tetragonal SnS2 (110) (I-42d), film 9.7 angstroms in thickness by DFT (PBEsol) -> electron affinity χ 4.98 eV [expt.: SnS2 (P-3m1): electron affinity = 4.16 eV (single crystal, 300 K, slight surface contamination, possible band bending, XPS and IPES)]
orthorhombic Al2GaRu2Pt (100) (Cmmm), film 10.6 angstroms in thickness by DFT (PBE) -> surface energy γ 1.91 J m⁻²
PbO, sheet by HSE06 hybrid DFT -> E_vac − E_VBM 5.25 eV
Zr3Se2S4, freestanding sheet by DFT (PBE) (remark: doubtful) -> electron band mass 0.46 m₀